Q: What does r2SCAN with HSE06 band edges give for Ti on Al's site in YAG (Y3Al5O12) [Ia-3d] (on the 16a site with 6 O neighbours at a mean 1.92 Å) (remark: the carriers may be the host's own; a charge may not be stable; this method missed its lab check)?
A: The lower end of the stable charge-state range is -1 e.

Q: What does transition-state theory on ωB97M-V//r2SCAN+rVV10 give for the reaction C-H* + RuO4 → C-(RuO4·H)* at a full inhibitor layer of HCOOH (bound by HCOOH + OH* → CHO2* + H2O; 1.4 per nm²) on methylated amorphous SiO2 with 2.8 Si-CH3/nm² and 1.4 OH/nm² (model of SiOCH) (1.45 nm² slab cell, gas phase at 10 Pa) (remark: not checked against measurements; its electronic state is in doubt; one patch of a glass that a learned potential made; the slab may have a lower form; with estimated vibrations)?
A: The base-10 logarithm of the per-site net rate in s⁻¹ at 150 °C, assuming no competing reactions is -9.3, the base-10 logarithm of the per-site net rate in s⁻¹ at 250 °C, assuming no competing reactions is -7.5 and the base-10 logarithm of the per-site net rate in s⁻¹ at 350 °C, assuming no competing reactions is -6.3.

Q: What does r2SCAN+rVV10 give for the reaction Ru(tmm)(CO)3 → C7H5O3Ru* + H* (by C-H scission; Ru(tmm)(CO)3 = tricarbonyl(trimethylenemethane)ruthenium) at a full inhibitor layer of CF3COOH (bound by CF3COOH → C2O2F3* + ½ H2; 6.3 per nm²), less one molecule per cell, on bare Ru(0001) (1.57 nm² cell) (remark: the inhibitors move aside, over an unknown barrier)?
A: The TS bond length of the reacting C–H pair is 1.66 Å, the TS bond length of the reacting H–Ru pair is 2.80 Å and the TS bond length of the reacting C–Ru pair is 3.36 Å.

Task: estimate the optB88-vdW//r2SCAN+rVV10 result for Mo(CO)6 adsorbed on bare Cu(111) (0.88 nm² cell) (remark: not checked against measurements).
Answer: molecular adsorption energy (negative if bound) 0.00 eV

Task: estimate the r2SCAN meta-GGA result for an O atom (bonded to 1 In, 1 Ga and 1 Zn; 2.57 Å from the defect) at an O vacancy holding one H (charge -1; as H on metal; the missing O was bonded to 2 In and 2 Zn; nearest metals Zn at 1.7 Å, Zn at 1.9 Å, In at 2.7 Å, In at 2.7 Å and Ga at 3.2 Å) in melt-quenched amorphous InGaZnO4 (quench rate 270 K/ps) (remark: such values missed their lab check; a learned potential made the glass; metals trap two of the electrons, and in HSE06 such forms are almost never as stable as charge +1; includes a lasting rearrangement of the glass).
Answer: ¹⁷O QCC (C_Q) -3.35 MHz and quadrupole asymmetry parameter η 0.82

Q: What does ωB97X-D3(BJ) give for gaseous PF2Br⁻ (doublet, anion of: bromodifluorophosphine)?
A: The harm. freq. (mode 1/6, ascending) is 79 1/cm, the harm. freq. (mode 2/6, ascending) is 102 1/cm, the harm. freq. (mode 3/6, ascending) is 151 1/cm, the harm. freq. (mode 4/6, ascending) is 375 1/cm, the harm. freq. (mode 5/6, ascending) is 647 1/cm and the harm. freq. (mode 6/6, ascending) is 816 1/cm.

Task: estimate the DD-PBE0 on HSE06 geometries result for interstitial Ta in diamond cubic Si [Fd-3m] (charge +1, spin 1, about C3v symmetry, nucleus: Ta with 10 Si at 2.44 to 2.81 Å, part of the defect and with the most spin) (remark: transition-metal guests' couplings missed their lab check; the ground state is unsure; sensitive to the k-mesh; much of the isotropic part may be the PAW potential's error; the PAW potential made test molecules' isotropic parts too large; the orbital term is left out, and may be large; the isotropic part lacks core polarization).
Answer: isotropic hyperfine coupling constant of ¹⁸¹Ta -91.0 MHz

Q: What does PBEsol on rescaled r2SCAN geometries (VASP) give for antimony on a gallium site at an antiphase domain boundary lying on (110) in cubic GaP (gallium phosphide) [F-43m] (after in-plane rigid-body translation from the ideal structure, charge state 0, relative to the same site in the bulk) (remark: not checked against measurements; the reference site may not be converged)?
A: The site energy at 0.9 Å from the fault center with 3 P and 1 Ga neighbors is -0.701 eV and the site energy ΔE for 4-fold P coordination, 2.9 Å from the central plane of the planar defect is -0.446 eV.

Q: What does detailed balance with unit sticking on optB88-vdW//rev-vdW-DF2 give for Al(CH3)2Br adsorbed on Mo(321) (remark: the same calculation in rev-vdW-DF2 missed its lab check on binding energies; some starts fell apart, so it may be short-lived)?
A: The log10 of the thermal desorption rate constant k_des in s⁻¹ at 200 °C is -10.8, the log10 of the thermal desorption rate constant k_des in s⁻¹ at 300 °C is -5.6 and the log10 of the thermal desorption rate constant k_des in s⁻¹ at 400 °C is -2.1.

Task: estimate the PBE0-D3(BJ) on r2SCAN+rVV10 geometries result for the reaction Si-C + H2 → Si-H + H-C of one molecule with one Si-C bond in amorphous SiCN:H dielectric whose H atomic fraction is 39% (represented by Si36N22C28H54) (single site chosen for a low-energy transition state: bond length 1.95 Å, Si under attack with 2 N and 2 C neighbors, departing C with 1 H and 3 Si neighbors and angles to the bond of 85°, 108° and 122°) (remark: the same calculation in r2SCAN+rVV10 missed its lab check on reaction energies; the glass is a bond-switching model).
Answer: energy of the product minus that of the free molecule plus the empty glass -0.58 eV

Q: What does r2SCAN+rVV10 give for the reaction Zr* + 4 F* + CH4(g) → Zr vacancy + ZrF3(CH3)(g) + HF(g) at a top Zr atom (originally bonded to already come out onto the surface, 6.4 Å from its site, and has 6 F) on fluorinated monoclinic ZrO2(-111), with 18.0 F per nm² (in a rebuilt form of the surface, 1.33 nm² cell) (remark: this method missed its lab check on which materials etch; the surface has many rebuilt forms, and lower ones may exist; the surface is metastable, as it has a lower form)?
A: The overall reaction energy per removed atom is 4.92 eV.

Task: estimate the r2SCAN-D4//ωB97X-D3(BJ) result for the unimolecular decomposition of TeOBr2(g) to TeBr2(g) and O(g) (remark: not checked against measurements).
Answer: dissociation energy at 0 K 3.85 eV

Q: What does optB88-vdW//rev-vdW-DF2 give for Ru(acac)2(CO) adsorbed on Ru/Si-terminated CsCl-type RuSi(110) (acac: acetylacetonate) (remark: the same calculation in rev-vdW-DF2 missed its lab check)?
A: The formation energy relative to Ru(s), CH4(g), H2O(g) and H2(g) is 10.45 eV.

Q: What does ωB97X-D3(BJ) give for gaseous [(LiBr)2]⁺ (doublet, cation of: lithium bromide dimer)?
A: The zero-point energy is 0.095 eV.

Q: What does scalar-relativistic ωB97M-V give for a neutral C atom interacting with a neutral Pt atom in vacuum (lowest state found, head-on (180° c.m. scattering), c.m. energies) (remark: not checked against measurements; lacks spin-orbit coupling, which matters here)?
A: The distance of closest approach at 1 eV is 1.291 Å, the distance of closest approach at 3 eV is 1.256 Å, the distance of closest approach at 10 eV is 1.169 Å, the distance of closest approach at 30 eV is 1.033 Å and the distance of closest approach at 100 eV is 0.840 Å.

Q: What does DD-r2SCAN give for a B substitutional on C adjacent to an interstitial F atom (B_C–F_i) in 4H-silicon carbide [P63mc] (energetically preferred configuration in each charge state) (remark: not checked against measurements)?
A: The trace of the relaxation volume tensor for q = +1, E_F at the VBM is 13.5 Å³, the relaxation volume at charge +1, Fermi level at the bottom of the conduction band is 13.9 Å³, the biaxial strain coefficient of the formation energy ((001) plane, tensile strain positive) in charge state +1, Fermi energy at the valence-band maximum is -237 meV/%, the dE_f/dε for uniaxial stress ∥ [100] (ε > 0 in tension, q = +1, E_F = E_VBM, min. over orientations) is -130 meV/% and the max. dE_f/dε over orientations (uniaxial stress ∥ [100], tensile ε > 0, q = +1, E_F = E_VBM) is -77 meV/%.

Task: estimate the RPBE//rev-vdW-DF2 result for AlH(N(CH3)2)2 adsorbed on Al-terminated θ-CuAl2(001) (remark: the same calculation in rev-vdW-DF2 missed its lab check on binding energies).
Answer: adsorption free energy in the harmonic approximation at 200 °C and 10 Pa 0.31 eV, adsorption free energy in the harmonic approximation at 300 °C and 10 Pa 0.63 eV and adsorption free energy in the harmonic approximation at 400 °C and 10 Pa 0.94 eV

Q: What does r2SCAN+rVV10 give for one NH3 molecule in methylated silica glass (SiCOH) with equal numbers of methyl groups and Si atoms (simulation cell Si22C22O33H66) (most stable site in a single supercell, center 2.46 Å from the nearest unperturbed host atom, shortest guest–host distance d(H–O) = 2.27 Å, static) (remark: the glass is a bond-switching model)?
A: The q_Bader(molecule) is -0.01 e, the max. bond length (molecule) is 1.021 Å, the greatest distance moved by any atom of the glass is 0.56 Å and the glass-network distortion energy ΔE_dist is 0.03 eV.

Q: What does HISS give for an O-vacancy defect with both H and F introduced, close to the am-SiO2/am-InGaZnO4 interface in model 2 (z = 1.7 Å into amorphous SiO2, with z = 0 at interface 1) (remark: one site in one model; includes a wider rearrangement of the stack; the defect moves or rebonds away from this site; not checked against measurements)?
A: The binding energy (positive if bound) relative to a free H atom and a free F atom (charge +2 before and after) is 8.06 eV, the binding energy (positive if bound) relative to a free H atom and a free F atom (Fermi level at the VBM of amorphous InGaZnO4) is 8.06 eV and the binding energy (positive if bound) relative to a free H atom and a free F atom (Fermi level at mid-gap of amorphous InGaZnO4) is 8.06 eV.

Task: estimate the optB88-vdW//rev-vdW-DF2 result for cyclo[CH(SiH3)CHCHCHCH](ads) → C5H5(ads) + SiH3(ads) over Si-terminated CoSi2 (111) (remark: not checked against measurements).
Answer: reaction energy for separately adsorbed reactants and products -0.50 eV

Q: What does rev-vdW-DF2//r2SCAN+rVV10 give for the removal of one surface atom as AlCl3(g) on bare Al(110) following chlorine adsorption, 8.9 × 10¹⁴ cm⁻² Cl added (0.90 nm² supercell) (remark: not checked against measurements; a rebuilt layer, which a real surface needn't reach; an upper bound)?
A: The ΔE_removal at the most favorable site found, with any ligands drawn from the surface is 1.28 eV.

Q: What does rev-vdW-DF2//r2SCAN+rVV10 give for the etch step *Al + *OH + HCl(g) + H2O(g) → *Al-Cl + H2O(g) + H2O(g) (HCl turning OH into H2O, with H2O as the proton's relay) on a-Al2O3 with 7.2 OH/nm² (1.11 nm² supercell) (remark: not checked against measurements; one patch of a glass that a learned potential made; other bonds change too; the surface is metastable, as it has a lower form)?
A: The overall reaction energy, separated reactants to separated products is -0.41 eV, the reaction energy to the adsorbed products, referenced to the separated reactants, excluding desorption is -1.50 eV and the energy required to desorb both product molecules into the gas phase is 1.08 eV.

Q: What does PBEsol + a Boltzmann size-effect model give for orthorhombic Au3Zr [Pmmn] (orientation average, monocrystalline, completely diffuse surface scattering, lattice constant a < b) (remark: not checked against measurements; its bulk resistivity comes from a calculation that missed its lab check)?
A: The resistivity at 295 K for a film thickness of 5 nm is 44.3 μΩ cm, the resistivity at 295 K for a film thickness of 10 nm is 36.2 μΩ cm, the resistivity at 295 K for a film thickness of 20 nm is 32.1 μΩ cm and the resistivity at 295 K for a film thickness of 50 nm is 29.8 μΩ cm.

Task: estimate the r2SCAN ΔSCF result for an O atom (of a hydroxyl; neighbours Zn at 2.05 Å (which has 4 O), In at 2.16 Å (6 O), In at 2.16 Å (6 O); H at 1.015 Å; 1.01 Å from the defect) at interstitial H (charge +1; as a hydroxyl; nearest metals Zn at 2.2 Å, Zn at 2.3 Å, In at 2.7 Å, In at 2.7 Å and In at 2.8 Å) in amorphous In-Ga-Zn oxide (In:Ga:Zn = 4:1:1) (remark: a learned potential made the glass; includes a lasting rearrangement of the glass; without the cell's charged background, about 0.2 eV higher per unit of positive charge).
Answer: ΔBE(O 1s) relative to the O mean in the defect-free film 1.22 eV